Computed values

According to r2SCAN with independent particles and HSE06's gap, at long wavelengths, CuIn2PSe2 (I-4m2) has a static birefringence Δn (IPA) of 0.095 and a long-wavelength refractive index (IPA) of 2.95.
According to r2SCAN+rVV10 with independent particles and HSE06's gap, at long wavelengths, Cs2Mg2Te3 (C2/m) has a static birefringence Δn (IPA) of 0.014 and a long-wavelength refractive index (IPA) of 2.15.
According to r2SCAN+rVV10 with independent particles and HSE06's gap, at long wavelengths, ordered CuAlTe1.5Se0.5 (C2) has a static birefringence Δn (IPA) of 0.015 and a long-wavelength refractive index (IPA) of 2.77.
At the r2SCAN+D4 with independent particles and HSE06's gap, at long wavelengths level, ScSbTe3 (Pnma) shows a static birefringence Δn (IPA) of 0.181 and a long-wavelength refractive index (IPA) of 3.56.
According to r2SCAN with independent particles and HSE06's gap, at long wavelengths, ordered Cd0.75Zn0.25Te (I-42m) has a static birefringence Δn (IPA) of 0.003 and a long-wavelength refractive index (IPA) of 2.68.
According to r2SCAN with independent particles and HSE06's gap, at long wavelengths, Y4Ti3SnO14 (R-3m) has a static birefringence Δn (IPA) of 0.041 and a long-wavelength refractive index (IPA) of 2.10.
At the r2SCAN with independent particles and HSE06's gap, at long wavelengths level, CuPN2 (I-42d) shows a static birefringence Δn (IPA) of 0.021 and a long-wavelength refractive index (IPA) of 2.30.
According to r2SCAN+rVV10 with independent particles and HSE06's gap, at long wavelengths, AgMg2AlTe4 (I-42m) has a static birefringence Δn (IPA) of 0.035 and a long-wavelength refractive index (IPA) of 2.47.
According to r2SCAN+U with independent particles and r2SCAN+U's gap, at long wavelengths, Cu3Nb2O8 (P-1) has a static birefringence Δn (IPA) of 0.244 and a long-wavelength refractive index (IPA) of 2.35.
According to r2SCAN with independent particles and HSE06's gap, at long wavelengths, Ca(N3)2 (Fddd) has a static birefringence Δn (IPA) of 0.659 and a long-wavelength refractive index (IPA) of 1.90.
According to an independent-particle absorption spectrum (r2SCAN, shifted to G0W0's gap), Mg3Te2Se (R-3m) has a static birefringence Δn (IPA) of 0.021, a spread in the absorption edge across light polarizations of 0.17 eV, a long-wavelength refractive index (IPA) of 2.57, an ε_∞ (IPA) of 6.59 and a calculated absorption onset relative to the band gap of 0.84 eV.
At the r2SCAN+rVV10 with independent particles and G0W0's gap, at long wavelengths level, ordered Mg0.2Hg0.4Cd0.4Te (I-4m2) shows a static birefringence Δn (IPA) of 0.037 and a long-wavelength refractive index (IPA) of 2.85.
At the r2SCAN+U with independent particles and r2SCAN+U's gap, at long wavelengths level, Pr2CuFeO6 (P21/c) shows a static birefringence Δn (IPA) of 0.075 and a long-wavelength refractive index (IPA) of 3.26.
According to an independent-particle absorption spectrum (r2SCAN+rVV10, shifted to HSE06's gap), KInTe2 (I4/mcm) has a static birefringence Δn (IPA) of 0.292, a spread in the absorption edge across light polarizations of 0.17 eV, a long-wavelength refractive index (IPA) of 2.64, an ε_∞ (IPA) of 6.98, a theoretical maximum solar cell efficiency for a film 50 nm thick of 4.7 % and a calculated absorption onset relative to the band gap of 0.79 eV.
At the r2SCAN with independent particles and HSE06's gap, at long wavelengths level, ordered Mg0.5Zn0.5S (P-4m2) shows a static birefringence Δn (IPA) of 0.013 and a long-wavelength refractive index (IPA) of 2.12.
At the r2SCAN with independent particles and HSE06's gap, at long wavelengths level, Y2O2Se (P-3m1) shows a static birefringence Δn (IPA) of 0.037 and a long-wavelength refractive index (IPA) of 2.24.